Calculated properties

model native oxide of W: a-WO3, 4.1 OH nm⁻², reaction [C2H5O]* + MoCl5 → Cl* + [C2H5O]MoCl4 at a full inhibitor layer of ethanol (bound by EtOH + OH* → C2H5O* + H2O; 3.4 per nm²), less one molecule per cell,, lateral cell area: 1.46 nm² | r2SCAN+rVV10 (remark: an unconfirmed saddle; one patch of a glass that a learned potential made) | Bader charge of the reacting W atom at the transition state 3.11 e | Bader charge of the reacting O atom at the transition state -1.12 e | Bader charge of the reacting Mo atom at the transition state 2.13 e | Bader charge of the reacting Cl atom at the transition state -0.51 e
bare WC(0001), ending in W, reaction HfCp(NMe2)3 → Hf(C5H5)(NMe2)2* + NMe2* (HfCp(NMe2)3 = (cyclopentadienyl)tris(dimethylamido)hafnium), 0.88 nm² cell | r2SCAN+rVV10 (remark: crowded by its periodic images) | Bader charge of the reacting W atom at the transition state 0.69 e | Bader charge of the reacting Hf atom at the transition state 2.02 e | Bader charge of the reacting N atom at the transition state -1.20 e